{"formula": "SrZnHf₂O₆", "sg": "P4/mmm", "xc": "LDA", "electron effective mass [m_e]": 0.28}
{"formula": "ScTaInC", "sg": "P-6m2", "case": "P-6m2 ordering, 0% unlike pairs", "xc": "PBE", "density of states within about 0.4 eV of the Fermi level [states/eV per atom]": 0.449, "energy relative to the P-6m2 order with 33% unlike pairs [meV/atom]": 87.72}